DFT results

1. Al$_{4}$N$_{2}$PAs in #156, neutral nitrogen vacancy (V$_\text{N}$) (site 2 of 2), 32-site supercell, all Δμ = 0 relative to the elemental phases: DFT (PBEsol) formation enthalpy 3.3 eV
2. rhombohedral barium bismuthate, substitutional iridium on the bismuth site (site 2 of 2), 1 in 8: hybrid DFT (HSE06) (remark: doubtful: the cell isn't fully relaxed) computed largest spacing between adjacent energy levels near the Fermi level 0.611 eV, computed HOMO-LUMO gap 0.611 eV, total spin moment m$_{s}$ of the cell 2 μ_B, largest local magnetic moment (spin contribution) 1.094 μ_B